Calculated properties

With PET-MAD-S 1.6 (machine-learned potential), we obtain for Au3Cu [Pm-3m] (+1% biaxial strain in the (111) plane) a strain-induced change in total energy of 1.386 meV per atom and an average in-plane normal stress (+ tensile, − compressive) of 1.304 GPa.

Calculations on TiPdGe [No. 62] (-1.5% equibiaxial strain in (100), other strain components zero) with MACE-MPA-0 (machine-learned potential) yield a strain-induced change in total energy of 8.574 meV per atom and an average in-plane normal stress (+ tensile, − compressive) of -6.113 GPa.

With PBEsol, we obtain for Cd3Zn5S6Te2 [P3m1] (+0.8% biaxial strain in the (0001) plane) a strain-induced change in total energy of 1.026 meV per atom and an average in-plane normal stress (+ tensile, − compressive) of 0.874 GPa.

With PET-OMAD-S (machine-learned potential), we obtain for CrSi [No. 198] (+3% equibiaxial strain in (111), other strain components zero) a strain-induced change in total energy of 29.63 meV per atom and an average in-plane normal stress (+ tensile, − compressive) of 12.59 GPa.

Calculations on CdSn4Se5 [I4/m] (-0.75% biaxial strain in the (001) plane) with rMS-RPBEl (remark: doubtful: the cells may differ in a second way, such as a distortion that only some of them made, so their differences needn't come from the stated change) yield a strain-induced change in total energy of 1.007 meV per atom and an average in-plane normal stress (+ tensile, − compressive) of -0.921 GPa.

With PET-OMAD-S (machine-learned potential), we obtain for FeSbTe [No. 14] (uniaxial ε_[100] = +2.25%, ε_⊥ = 0) a strain-induced change in total energy of 6.177 meV per atom and a uniaxial stress (+ tensile, − compressive) of 4.322 GPa.

Calculations on AgSbS2 [Pnma] (-0.5% biaxial strain in the (010) plane) with PET-OMat-S+D3(BJ) (machine-learned potential) yield a strain-induced change in total energy of 0.289 meV per atom and an average in-plane normal stress (+ tensile, − compressive) of -0.396 GPa.

With PET-MAD-S 1.6 (machine-learned potential), we obtain for PbTi3O7 [P21/m] (-3% uniaxial strain along [100]) a strain-induced change in total energy of 5.963 meV per atom and a uniaxial stress (+ tensile, − compressive) of -5.294 GPa.

Calculations on ZrGeO4 [No. 125] ((001)-plane biaxial strain: +2%) with r2SCAN+D3(BJ) yield a strain-induced change in total energy of 11.24 meV per atom and an average in-plane normal stress (+ tensile, − compressive) of 8.514 GPa.

With r²SCAN, we obtain for Ba3Cu6SiGe2 [C2/m] (+2.25% biaxial strain in the (001) plane, other dimensions held) (remark: doubtful) a strain-induced change in total energy of 12.81 meV per atom.

With PET-MAD-S 1.6 (machine-learned potential), we obtain for Nb4O5 [No. 137] ((100)-plane biaxial strain: -1.2%) a strain-induced change in total energy of 4.378 meV per atom and an average in-plane normal stress (+ tensile, − compressive) of -4.950 GPa.

Calculations on MgGeN2 [R-3m] (+0.5% uniaxial strain along [1-100]) with WC yield a strain-induced change in total energy of 0.306 meV per atom and a uniaxial stress (+ tensile, − compressive) of 1.970 GPa.

Calculations on In4PSb3 [No. 160] (uniaxial strain ∥ [0001]: -0.75%) with PET-OMat-S (machine-learned potential) yield a strain-induced change in total energy of 0.481 meV per atom and a uniaxial stress (+ tensile, − compressive) of -0.581 GPa.

Calculations on Cd5S4Se [No. 87] (uniaxial strain ∥ [001]: +2%) with vdW-DF-C09 yield a strain-induced change in total energy of 3.154 meV per atom and a uniaxial stress (+ tensile, − compressive) of 2.426 GPa.

Calculations on Sn3SeTe2 [No. 164] (uniaxial strain ∥ [0001]: -1%) with LAK yield a strain-induced change in total energy of 0.498 meV per atom and a uniaxial stress (+ tensile, − compressive) of -0.472 GPa.

With PBEsol, we obtain for Mg2Zn3O5 [Imm2] (-1.5% biaxial strain in the (001) plane) a strain-induced change in total energy of 1.782 meV per atom and an average in-plane normal stress (+ tensile, − compressive) of -1.560 GPa.